Simulation summary

| crystal | system | theory | remark | thermodynamic charge-state transition energy (+2/0) measured from the valence band top of 4H-SiC [eV] |
|---|---|---|---|---|
| O vacancy near the SiO2/4H-SiC interface on the polar basal-plane faces | 3.8 Å inside the a-SiO2 layer, measured from interface 2 with the C-face (000-1) of 4H-SiC, site bonded to 2 Si atoms | r2SCAN | one site in one model; the same calculation in HSE06 missed its lab check | 0.94 |